formula	system	method	remark	doping reaction energy (reactant: bixbyite Gd2O3, by-product: monoclinic HfO2) [eV per Gd]
free-standing (111) slab of polar orthorhombic (Pca21) Hf0.5Zr0.5O2 with 6 cation layers	polar axis c, Hf and Zr in alternate planes, with 1 × (OH⁻ added on the positive face and H⁺ added on the negative face), doped with 2 Gd for Hf and 1 O vacancy per 45 Å² cell, dopants in the outermost cation layer at the polarization's positive face	LDA on r2SCAN+rVV10 geometries	not checked against measurements; includes a lasting rearrangement of the host	-0.999